First-principles data

When tetragonal CuAlTeO₆ in P4₂nm, no. 102 is calculated with r²SCAN, the electron occupation of the 5p subshell per tellurium atom is 1.3, the centre of gravity of the occupied Te 5p states with respect to the top of the valence band is -6.07 eV, the electron occupation of the 2p subshell per oxygen atom is 5.1 and the centre of gravity of the occupied O 2p states with respect to the top of the valence band is -3.19 eV.
We ran r²SCAN on orthorhombic CsPO₂Cl₂ in Pnma, no. 62 and found that its electron occupation of the 3p subshell per chlorine atom is 5.3 and its centre of gravity of the occupied Cl 3p states with respect to the top of the valence band is -1.86 eV.